First-principles data

According to r2SCAN + T-matrix and Boltzmann transport, a Pt substitutional on Si in 3C-silicon carbide (q = +2, defect density 1×10²⁰ cm⁻³, without phonon-carrier scattering) (remark: this method missed its lab check on dopants that give free carriers; the defect's scattering is probably a little low) has a relative lowering of the 300 K lattice thermal conductivity of 67 % and a defect contribution to the thermal resistivity at room temperature of 3.9 m K/kW.